Zr⁺ + O⁻ ion-pair channel in gas-phase electron–ZrO collisions; CCSD(T)//ωB97X-D3(BJ) (remark: not checked against measurements; some of this molecule's thresholds have a large triples correction; a ground state's spin is unsure; an atom's spin-orbit lowering may be too small); thermodynamic threshold (T = 0 K) 13.07 eV
cubic SnCu₄Sc in F4̄3m, after r2SCAN structural relaxation; r²SCAN + Boltzmann transport with a constant relaxation time (remark: this method missed its lab check on Hall coefficients for a constant mean free path; the lattice has imaginary phonons at 295 K in one or more functionals); ordinary low-field Hall coefficient RH at 295 K (negative for electrons) -3.53 ×10⁻¹⁰ m³/C